Calculations on Cs2MnSnTe4 (space group Fddd, no. 70) with derived from Berry phases for the Born charges (r²SCAN+rVV10) yield an average Born effective charge of Sn of 2.49 e. With derived from Berry phases for the Born charges (r²SCAN+rVV10), we obtain for RbCrSnS4 (space group Pm, no. 6) an average Born effective charge of Sn of 3.71 e.